Formula	Space group	System	Theory	Remark	Result
monoclinic HfO2	P21/c	interstitial Ag, in its lowest form at each charge	HSE06	not checked against measurements	lowest principal value of the elastic dipole tensor for q = +3, EF = E_VBM (positive = expansive) 9.5 eV; intermediate principal value of the elastic dipole tensor (positive = expansive) for charge state +3, Fermi level at the VBM 19.2 eV; maximum principal elastic dipole, charge +3, EF − E_VBM = 0 (positive for expansion) 22.4 eV
isolated neutral Cu–Mo atom pair	-	different orbitals for different spins, lowest state found	scalar-relativistic MP2	less sure, as one determinant describes the pair poorly; unlike r2SCAN's	net number of unpaired electrons at 1.2 Å 5; net number of unpaired electrons at 1.3 Å 5
beta-silicon nitride	P6_3/m, hexagonal	H_i center, ground-state configuration in each charge state	HSE06	not checked against measurements	relaxation volume for q = -1, EF at the VBM 4.2 Å³; ΔV_rel (q = -1, EF = EC) 2.0 Å³; linear strain dependence of the formation energy under in-plane biaxial tension on (001), defect charge -1, Fermi level pinned at the valence band edge -156 meV/%; dE_f/dε for uniaxial stress ∥ [100] (ε > 0 in tension, q = -1, EF = E_VBM, min. over orientations) -98 meV/%; maximum strain derivative of the defect formation energy over orientations, uniaxial tension along [100], charge state -1, Fermi level at the VBM -18 meV/%
isolated neutral Lu–Ir atom pair	-	lowest-energy electronic solution found, interaction potential in units of the bare nucleus–nucleus Coulomb energy	scalar-relativistic r2SCAN	not checked against measurements; lacks spin-orbit coupling, which matters here	screening function at an interatomic distance of 1.8 Å -3.96e-05; screening function at an interatomic distance of 2 Å -0.000118
β-Ga2O3	C2/m	vacancy of Ga, on the Ga site with 4 O neighbours at a mean 1.84 Å, net spin 2 μB at charge +1 and 1 μB at charge 0	DD-r2SCAN	the same atoms are lower as another defect; one charge is never the lowest (negative U); the host also self-traps holes; from an extrapolated curve; such barriers missed their lab check, and real ones can be far lower	classical hole trapping barrier from configuration-coordinate potential energy curves, defect charge 0 before capture 0.27 eV
w-AlN:Cr with Cr at 8.33% of cation sites	-	no applied stress, one quasirandom Al44Cr4N48 supercell, single-domain homogeneous reversal by way of the h-BN-type structure	HSE06 on r2SCAN+rVV10 geometries	not checked against measurements; an electronic state is unsure	ΔEsw (switching barrier) 157.4 meV per formula unit
intermediate in the gas-phase formation of Rh(SiH3)2Cl(CO) from RhCl(CO) and Si2H6 via oxidative addition	-	triplet, both the breaking and the forming bonds present	ωB97X-D3(BJ)	-	S − ΣS(free reactants) at 298 K, 1 bar -149.9 J/(mol K); r_Rh–H (extra reactant–reactant bond) 1.86 Å; Mayer bond order for the additional inter-reactant Rh-H bond 0.29; Hirshfeld partial charge summed over the first reactant's atoms -0.06 e; net spin population (α − β) on the first reactant moiety 1.77
non-crystalline In–Ga–Zn oxide with [In]:[Ga]:[Zn] = 2:1:3	-	In atom (bonded to 6 O at 2.03 to 2.39 Å), sample 2, generated by quenching, no defect introduced	r2SCAN with semicore states	such values missed their lab check, which had only other elements; a learned potential made the glass; the sign means little, as η is near 1	indium-115 quadrupolar coupling C_Q 217 MHz
polar orthorhombic (Pca21) HfO2 with Ti on 6.25% of the cation sites	-	coherently strained (001) film, +2% biaxial, disorder represented by one Hf30Ti2O64 quasirandom cell, single ferroelectric domain, 1-axis long, 3-axis parallel to the fluorite-referenced polarization	LDA	not checked against measurements	C11 254 GPa; C22 368 GPa; C33 354 GPa; C23 104 GPa; C13 66 GPa; C12 68 GPa
OH- and H-passivated Ge(100)-2×1 (one of each per dimer, OH lining one side of the row and H the other)	-	Cl atom (no bond to the surface; accepting 2 H bonds from O) of reacted SiMe3Cl (split into C3H9Si (on O) and Cl (with no bond to the surface)), adsorbed at a surface density of 0.78 × 10¹⁴ per cm²	r2SCAN ΔSCF on r2SCAN+rVV10 geometries	not checked against measurements; other products may be lower	Cl 2p3/2 binding energy shift relative to Cl bonded to Si in gas-phase trimethylchlorosilane -3.03 eV; initial-state part of the Cl 2p3/2 shift (relative to Cl bonded to Si in gaseous SiMe3Cl) -0.97 eV; final-state (screening) part of the Cl 2p3/2 shift (relative to Cl bonded to Si in gaseous SiMe3Cl) -2.06 eV
the gas-phase ligand exchange ZrCl4 + SiH3N(CH3)2 → Zr(N(CH3)2)Cl3 + SiH3Cl	-	-	r2SCAN-D4//ωB97X-D3(BJ)	not checked against measurements	ΔH_rxn at 298 K 17.4 kJ/mol
one Pt-for-Si substitution 3.1 Å deep in PtSi(011) with Si termination	-	crystal axes b, a, c in order of increasing length	BEEF-vdW on rescaled rev-vdW-DF2 geometries	the same calculation in rev-vdW-DF2 missed its lab check on pure metals	ΔE_sub (Pt from Pt(s), Si to Si(s)) 1.01 eV; segregation energy E_seg with respect to the same type of site at a depth of 5.1 Å (negative if this site is favoured) 0.00 eV
MoOBr* → MoO* + Br* on Mo(321)	-	-	RPBE//rev-vdW-DF2	-	intrinsic activation energy of the surface step, from the adsorbed reactant 0.04 eV
gas-phase dissociative electron attachment e⁻ + BMe2(NEt2) → BMe2⁻ + NEt2	-	-	B2GP-PLYP-D3(BJ)//ωB97X-D3(BJ)	not checked against measurements	thermochemical reaction threshold ΔE(0 K) 5.27 eV
reaction of Co(acac)2* with H* to form Co(acac)* and Hacac* on the Co(0001) surface	-	Hacac: acetylacetone (enol), acac: acetylacetonate	harmonic transition-state theory on r2SCAN+rVV10//rev-vdW-DF2	the same calculation in rev-vdW-DF2 missed its lab check on barriers; its magnetic state may differ from rev-vdW-DF2's; only an estimate, as no saddle converged	log10 of the forward rate constant in site⁻¹ s⁻¹ at 200 °C and unit coverages -2.3; log10 of the forward rate constant in site⁻¹ s⁻¹ at 300 °C and unit coverages 0.8; log10 of the forward rate constant in site⁻¹ s⁻¹ at 400 °C and unit coverages 2.9; lg(k_rev/s⁻¹) at 300 °C, site-normalised, unit coverages 8.4
HF-modified GaN(0001) (7.6 HF adsorbed per nm², top Ga initially 75% OH-capped and 25% H2O-capped)	-	lateral cell area of 1.05 nm²	r2SCAN+rVV10	a rebuilt layer, which a real surface needn't reach; from a provisional projection; the polar slab has an unscreened field; the starting surface has a lower form	initial-state average ICOHP of the back bonds to Ga left unbroken, for surface N that gains 1 added H neighbors -5.69 eV; final-state average ICOHP of the unbroken back bonds to Ga of surface N atoms having 1 added H neighbours -5.56 eV
zinc blende ZnO with Mg on 8.33% of the cation sites	-	stress-free, one quasi-random Zn44Mg4O48 cell	HSE06 on r2SCAN+rVV10 geometries	not checked against measurements	ΔE relative to wurtzite 25.2 meV per formula unit
scission of the bond to F in gaseous CF3CF=CH2 yielding CF3CCH2	-	parent molecule: 2,3,3,3-tetrafluoropropene	r2SCAN-D4//ωB97X-D3(BJ)	not checked against measurements	dissociation energy at 0 K 5.14 eV
naldrettite (Pd2Sb)	-	crystal structure from r2SCAN, cell edges a, c, b in order of increasing length	HSE06 + Boltzmann transport with a constant mean free path	the same calculation in r2SCAN missed its lab check	apparent carrier conc. n_Hall at 295 K (from magnitude of avg. RH) 2.30 ×10²² cm⁻³; Hall mobility at 295 K divided by the mean free path in nm 0.923 cm2/V·s
hydroxylated (101) face of α-cristobalite SiO2 with 4.9 OH nm⁻² present as single silanols	-	band of the Si-O stretch of OH bonded to Hf and Si (mixed with the motion of the slab's own bonds; one mode per cell) at the reacting site after the step O-HfCl3* + N2H4 → O-HfCl2(NHNH2)* + HCl (earlier: HfCl4 binds at O-H and loses Cl as HCl), lateral cell size 1.6 nm²	PBEsol	not checked against measurements; the product may have lower forms; rough, from few k-points	IIR per cell (in-plane, x + y) 170 km/mol
single Pt-for-Ni substitution 1.7 Å under the mixed Ni–Si termination of NiSi(111)	-	crystal axes b, a, c in order of increasing length	rev-vdW-DF2	this method missed its lab check on pure metals	reaction energy for substituting Pt for Ni, consuming solid Pt and forming ferromagnetic solid Ni -0.26 eV; segregation energy E_seg with respect to the same type of site at a depth of 4.0 Å (negative if this site is favoured) -0.10 eV
perovskite phase of KNbO3	-	biaxially strained (001) film, ε = -2%, space group P4mm	PBEsol	not checked against measurements	strain energy referenced to the fully relaxed, stress-free cell 26.3 meV per formula unit; average in-plane stress (tensile positive) -4.3 GPa
antipolar orthorhombic (Pbca) ZrO2 with Ce on 12.5% of the cation sites, with the dopants filling adjacent cation planes in turn, normal to the polar phase's c axis	-	supercell of Zr28Ce4O64, σij = 0 for all components	r2SCAN	-	min(apc, bpc, cpc) 5.105 Å; intermediate edge length of the pseudocubic cell 5.150 Å; largest pseudocubic lattice parameter 5.302 Å
amorphous TiO2	-	reaction Ti-O + H2 → Ti-H + H-O of one molecule with one Ti-O bond, at one 1.87 Å bond picked for a low transition state, with the attacked Ti bonded to 5 O, and the leaving O to 3 Ti at angles of 101° and 124° to the bond	rev-vdW-DF2 on r2SCAN+rVV10 geometries	barely checked against measurements; a learned potential made the glass; other bonds change too; probably about 0.2 eV too low, to judge by coupled cluster on molecules; the search is unsure in glasses with a metal; reducing the cations instead may be far more favourable; includes the molecule's move from another atom, where it may react more easily; the attacked bond doesn't fully break	Ea (from the molecule's lowest state next to the bond) 0.43 eV